Simulation summary

Formula; Symmetry; System; Theory; Remark; Result
scandium–copper neutral-atom pair in isolation; -; in the lowest electronic state located; scalar-relativistic r2SCAN; -; "excitation energy from the lowest to the next electron configuration found at 0.25 Å 0.24 eV; excitation energy from the lowest to the next electron configuration found at 0.3 Å 0.61 eV; excitation energy from the lowest to the next electron configuration found at 0.35 Å 0.31 eV; excitation energy from the lowest to the next electron configuration found at 0.45 Å 0.21 eV; excitation energy from the lowest to the next electron configuration found at 0.8 Å 0.72 eV; excitation energy from the lowest to the next electron configuration found at 0.9 Å 0.43 eV"
adatom on Cu(111); -; reaction Cu* + 2 HCl(g) + NH3(g) → CuCl2(NH3)(g) + H2(g) at the added Cu atom (originally bonded to 3 Cu), lateral cell area of 1.37 nm²; RPBE//r2SCAN+rVV10; not checked against measurements; overall reaction energy, normalized per atom removed -0.58 eV
an N dangling bond (backed by three Ga) near the interface of SiO2 on the polar faces of Al0.25Ga0.75N; -; 1.1 Å into the Al0.25Ga0.75N from interface 2, the N face, (000-1), of Al0.25Ga0.75N against SiO2; hybrid DFT (HSE06); "one site in one model; the defect moves or rebonds away from this site; not converged with the cell's size; this method failed its lab check on Si and SiC"; "+1/0 CTL relative to the Al0.25Ga0.75N VBM 1.69 eV; trap level (+1/0) below EC of Al0.25Ga0.75N 2.03 eV; (+1/0) charge transition level above the VBM of amorphous SiO2 2.57 eV; energy from the +1/0 transition level up to the amorphous SiO2 CBM 4.90 eV"
gaseous Fe(C4H6)(CO)2; -; name: (butadiene)dicarbonyliron; ωB97X-D3(BJ); a ground state's spin is unsure; "lowest CO ligand spin population (Hirshfeld) 0.04; maximum net Hirshfeld spin population (α − β) on one metal-bound CO 0.05"
hydroxylated (0001) slab of wurtzite ZnO (bridging OH: 5.6 nm⁻²); -; "N atom (in C6H6N; bonded to H and C, and to Zn of the surface) of the adsorbed product of the step OH* + aniline → NHPh* + H2O, areal coverage of 0.92 per square nanometer"; PBEsol ΔSCF on r2SCAN+rVV10 geometries; "the slab has an unscreened polarization field; the slab's own field lowers the top's lines by roughly 0.2 eV against the substrate's; the product may have lower forms"; binding energy Eb of the nitrogen 1s level with respect to the vacuum level of the surface without adsorbates (calibrated to one measured line) 400.95 eV
MeOH adsorbed on bare hexagonal La2O3(0001); -; adsorbed without dissociation, 0.83/nm²; r2SCAN+rVV10; at best metastable, as a reacted form is lower in r2SCAN+rVV10; "adsorbate net charge from Bader analysis -0.04 e; adsorption-induced vacuum level shift -0.01 eV"
amorphous In-Ga-Zn oxide (In:Ga:Zn = 5:1:3); -; "O atom (of a hydroxyl; neighbours Zn at 2.04 Å (which has 5 O), In at 2.13 Å (6 O), In at 2.47 Å (4 O); H at 0.985 Å; 0.98 Å from the defect) at interstitial H (charge -1; as a hydroxyl; nearest metals Zn at 2.4 Å, In at 2.5 Å, In at 2.6 Å, In at 2.9 Å and In at 3.1 Å)"; DFT (r2SCAN); "not checked against measurements; a learned potential made the glass; it may ionize in a larger cell; metals trap two of the electrons, and in HSE06 such forms are almost never as stable as charge +1; includes a lasting rearrangement of the glass; without the cell's charged background, about 0.2 eV higher per unit of positive charge; with the core hole its sign may differ"; "O 1s binding energy shift in the initial-state approximation, relative to the O mean in the pristine film 0.66 eV; initial-state ΔBE(O 1s) vs. the same atom without the defect 1.27 eV"
amorphous InGaZnO4 with OH (rearranged, 1.7 HCl adsorbed per nm²); -; lateral cell area of 1.16 nm²; r2SCAN+rVV10; "a rebuilt layer, which a real surface needn't reach; from a provisional projection; one patch of a glass that a learned potential made"; "bond-averaged Cl-Ga ICOHP for added Cl atoms with Ga coordination number 1 -6.67 eV; average Cl–Ga ICOBI of added Cl atoms coordinated to 1 Ga 0.83"
quartz (silica); P3221; arsenic substitutional on silicon, total magnetic moment 0 μB for q = +1 and 1 μB for q = 0; DD-r2SCAN; "one charge is never the lowest (negative U); other motions may carry the capture; such barriers missed their lab check, and real ones can be far lower"; electron capture barrier from Marcus theory (initial charge state +1) 0.13 eV
rutile TiO2 with 2 Gd_Ti and 1 V_O per 12-f.u. cell; -; stress-free P1 cell, most stable atomic arrangement found, axes from the ideal rutile unit cell (a ≤ b); DFT-LDA; "not checked against measurements; the rutile cell is partly reconstructed; the rutile cell can't hold a distortion that may lower it"; "unit cell parameter a 4.597 angstrom; cell length b 4.617 angstrom; c-axis length 3.069 angstrom; V/Z 32.48 Å3; maximum absolute deviation of the lattice angles α, β, γ from 90° 4.2 deg"
diamond cubic silicon; Fd-3m; indium-fluorine pair (In_Si–F_i), charge 0, atom: F with 1 Si at 1.65 Å and 1 In at 2.16 Å, part of the defect; r2SCAN ΔSCF; "such values missed their lab check, which had only other elements; one k-point can split like atoms by about 0.3 eV"; "F 1s binding energy minus that of interstitial fluorine in charge state +1 -1.73 eV; initial-state F 1s binding-energy shift with respect to the F interstitial with charge +1 -1.77 eV; core-hole screening contribution to the F 1s binding-energy shift with respect to the fluorine interstitial with charge +1 0.04 eV"
aqueous cleavage of the Si-As bond of Si(OH)3-AsH2 (a cluster model of arsenic-doped silicon) by HF2⁻; -; associative attack at 1 molar etchant, with 3 more water molecules included explicitly; ωB97M-V/SMD//B3LYP-D4; this method missed its lab check; "electronic energy of the pre-reaction complex with respect to the separated reactants -62.3 kJ mol⁻¹; electronic energy of the first saddle point (Si–F bond formation) measured from the separated reactants 1.7 kJ mol⁻¹; electronic energy of adduct IM1 with respect to the separated reactants -39.5 kJ mol⁻¹; electronic energy of the second transition state (Si–As bond breaking) with respect to the isolated reactants -36.5 kJ mol⁻¹; E_elec rel. to isolated reactants (2nd intermediate, bond broken, new group on centre) -53.0 kJ mol⁻¹; electronic energy of the third transition state (hydrogen transfer) with respect to the separated reactants -47.4 kJ mol⁻¹"
SiO2 on the polar faces of 4H-SiC (model 4); -; "added O atom (bonded to 1 H at 0.96 Å and 1 C at 1.40 Å with an angle of 110°; 0.5 Å into the amorphous SiO2 from the interface at the Si face (0001) of 4H-SiC) at a C dangling bond (backed by three C, a C on a Si site of the top layer) with added OH (charge 0; 0.2 Å into the amorphous SiO2 from the interface at the Si face (0001) of 4H-SiC) in a stack"; hybrid DFT (HSE06); one small model of the interface; O IAO charge (ground state) -0.55 e
rutile germanium dioxide; P42/mnm; tungsten substitutional on germanium, minimum-energy configuration at every charge state; hybrid DFT (HSE06); not checked against measurements; relaxation volume ΔV_rel of the 0 charge state 7.1 Å3
an isolated pair of neutral Mg and Ag atoms; -; lowest electronic state found, head-on collision, by centre-of-mass energy; scalar-relativistic MP2; not checked against measurements; "minimum interatomic separation R_min in a collision at 1000 eV 0.514 angstrom; minimum interatomic separation R_min in a collision at 3000 eV 0.3439 angstrom"
O on N's site beside a vacancy of N in free-standing monolayer h-BN; -; -; hybrid DFT (HSE06); a charge is only barely stable; "stable defect charge q (EF = midgap) 0.00 e; most positive stable charge state 2 e; lowest stable charge state -1 e"
tantalum disilicide (TaSi2); P6222; N replacing Si at a stacking fault with (0001) fault plane, R = 1/6[2-1-10]; PBEsol on r2SCAN geometries; "not checked against measurements; the reference site may not be converged; a lower structure may be missing"; "segregation energy at the site closest to the fault plane (negative = bound) -0.076 eV; segregation energy at the lowest-energy site near the fault (negative = bound) -0.761 eV"
an isolated pair of neutral Ar and Lu atoms; -; lowest electronic state found, the interaction energy over the bare nuclei's repulsion; scalar-relativistic r2SCAN; not checked against measurements; "V(r)/[Z₁Z₂e²/(4πε₀r)] at a separation of 0.7 Å 0.0210; V(r)/[Z₁Z₂e²/(4πε₀r)] at a separation of 0.8 Å 0.0148; V(r)/[Z₁Z₂e²/(4πε₀r)] at a separation of 0.9 Å 0.0104; V(r)/[Z₁Z₂e²/(4πε₀r)] at a separation of 1 Å 0.00749; V(r)/[Z₁Z₂e²/(4πε₀r)] at a separation of 1.1 Å 0.00548; V(r)/[Z₁Z₂e²/(4πε₀r)] at a separation of 1.2 Å 0.00405"
RuO4 adsorbed on the Ru(0001) surface precovered with 9.8 × 10^14 O atoms/cm²; -; simulation cell of 1.02 nm² in the surface plane; rev-vdW-DF2; "this method missed its lab check on clean surfaces; an adsorbed state may be short-lived; it may split as it lands; a ligand has nearly left the adsorbed molecule; it binds differently on the clean surface"; ΔE_ads relative to the clean surface (positive = weaker adsorption) 2.40 eV
P at the coincidence interface of Rh(111) with β-Si3N4(0001); -; one solute atom per 1.56 nm², matched at 25:3 surface cells, rotated by 30°, Si3N4 strained by 2% and 2%; DFT (PBEsol); "the same calculation in r2SCAN missed its lab check; an idealized interface, with no sites tried inside the Si3N4"; Δ(2γ_int) per solute atom in the Rice-Wang model, solute on the Rh fracture surface (negative = embrittling) 0.11 eV
monoclinic HfO2; P21/c; Sc on Hf's site next to interstitial H, net spin 1 μB at charge -1 and 0 μB at charge -2; DFT (r2SCAN); "one charge is never the lowest (negative U); the pair isn't bound at some charges; one vibration describes it poorly; the host also self-traps holes; such barriers missed their lab check, and real ones can be far lower"; classical barrier to hole trapping by the defect in charge state -2, from configuration-coordinate curves 0.23 eV
amorphous indium gallium zinc oxide with an atomic ratio of In:Ga:Zn = 4:1:1; -; "O atom (neighbours Ga at 1.95 Å (which has 4 O), Zn at 1.99 Å (4 O), In at 2.22 Å (4 O), In at 2.27 Å (6 O); 2.79 Å from the defect) at an O vacancy (charge +1; the missing O was bonded to 4 In; nearest metals In at 1.8 Å, In at 2.1 Å, In at 2.2 Å, In at 2.6 Å and In at 3.6 Å)"; DFT (r2SCAN); "a learned potential made the glass; this form is never the stable one in HSE06"; "s-orbital spin population in the atom's PAW sphere 0.007 electrons; p spin population ρp inside the atom's PAW sphere 0.068 electrons"
gas-phase dissociative electron attachment e⁻ + HfCl3(OMe) → HfCl2(OMe) + Cl⁻; -; -; B2GP-PLYP-D3(BJ)//ωB97X-D3(BJ); not checked against measurements; thermodynamic energy threshold E_thr at 0 K 1.81 eV
zinc-blende GaP; F-43m; Ge on P's site, charge -1, no free-carrier scattering, 1e20 defects/cm³; r2SCAN + T-matrix and Boltzmann transport; this method missed its lab check on dopants that give free carriers; "average phonon-defect scattering rate at 0.5 THz due to the mass difference only 0.0033 ns⁻¹; average phonon-defect scattering rate at 1 THz due to the mass difference only 0.060 ns⁻¹; average phonon-defect scattering rate at 1.5 THz due to the mass difference only 0.40 ns⁻¹; average phonon-defect scattering rate at 2 THz due to the mass difference only 2.0 ns⁻¹; average phonon-defect scattering rate at 3 THz due to the mass difference only 13 ns⁻¹"
bare, unpassivated (10-10) AlN; -; "F atom (bonded to Si, and to Al of the surface; one of 2 alike) of intact adsorbed SiF4, areal coverage of 1.08 per square nanometer"; PBEsol ΔSCF on r2SCAN+rVV10 geometries; "not checked against measurements; at best metastable, as a reacted form is lower; less sure, as electrons probably drifted into a level that the hole pulls down"; F 1s binding energy shift relative to F bonded to Si in gas-phase SiF4 -0.20 eV
nitrogen–manganese neutral-atom pair in isolation; -; lowest-energy electronic solution found, interaction potential in units of the bare nucleus–nucleus Coulomb energy; scalar-relativistic r2SCAN; not checked against measurements; "V(r)/[Z₁Z₂e²/(4πε₀r)] at a separation of 0.125 Å 0.431; V(r)/[Z₁Z₂e²/(4πε₀r)] at a separation of 0.15 Å 0.377; V(r)/[Z₁Z₂e²/(4πε₀r)] at a separation of 0.2 Å 0.288; V(r)/[Z₁Z₂e²/(4πε₀r)] at a separation of 0.25 Å 0.222; V(r)/[Z₁Z₂e²/(4πε₀r)] at a separation of 0.3 Å 0.175; V(r)/[Z₁Z₂e²/(4πε₀r)] at a separation of 0.35 Å 0.142"
molybdenum disilicide (MoSi2); I4/mmm; unsupported (110) film with a thickness of 1.81 nm, made, 8 layers of atoms, upper face decorated with ordered nitrogen adatoms at an areal density of 5.6 nm⁻²; RPBE on rescaled r2SCAN geometries; not checked against measurements; adsorption energy per N atom relative to ½ N2 (negative = bound, no ZPE) -0.21 eV
the intermediate in the aqueous cleavage of the Ta-N bond of TaO(OH)2-NHTaO(OH)2 (a cluster model of the oxidised surface of a nitride of Ta) by HF; -; "3 further explicit waters, etchant at 1 mol/L, a path on which the metal first binds the new group; at this point: with the bond whole and a new group other than water on the metal"; B3LYP-D4/C-PCM; -; "Ta–N distance to the leaving group 2.109 angstrom; Ta-F bond length (entering group) 1.979 angstrom; angle between the newly bound group and the leaving group at the reaction center 81 deg"
wurtzite Al0.67Sc0.33N with Ca on 6.25% of the cation sites and compensating vacancies on 2.08% of the N sites; -; stress-free, one quasi-random Al29Sc16Ca3N47 cell, uniform polarization reversal through the layered hexagonal structure; DFT-LDA; "the same calculation in r2SCAN+rVV10 missed its lab check; real films switch at far lower fields"; "intrinsic coercive field from the maximum slope of the switching path, forward 9.2 MV/cm; intrinsic coercive field from the maximum slope of the switching path, backward 4.6 MV/cm"
beta-silicon nitride; P63/m; antimony substitutional on nitrogen, N site in a shell of 3 Si, mean radius 1.74 Å, charge states +3 and +2 with net moments of 1 μB and 0 μB respectively, the +2 state being metastable; DD-r2SCAN; "it has rearranged away from the named sites; such values missed their lab check"; PL band width W(0 K) for electron capture by the +3 state 0.53 eV
bare Mo(110); -; "reaction Hf(NMe2)4 → C8H23HfN4* + H* (by C-H scission; Hf(NMe2)4 = tetrakis(dimethylamido)hafnium) at a full inhibitor layer of 3-hexyne (bound by hexyne → C6H9* + ½ H2; 3.3 per nm²), 1.54 nm² cell, gas at 10 Pa"; transition-state theory on optB88-vdW//r2SCAN+rVV10; "not checked against measurements; with estimated vibrations"; "Arrhenius activation energy for reaction from the adsorbed state (250 °C) 2.31 eV; log10(k/s⁻¹) from the adsorbed state at 250 °C -13.1; log10 of the probability of reaction per gas-surface collision at 250 °C -24.5"
clean Al(111); -; O atom (bonded to 2 O, and to Al of the surface) of intact adsorbed O3, areal coverage of 0.91 per square nanometer; PBEsol ΔSCF on r2SCAN+rVV10 geometries; "its lab check passed, but had no case like this; at best metastable, as a reacted form is lower"; O 1s core-electron binding energy (CEBE) from EF on a scale anchored to one measured line 533.50 eV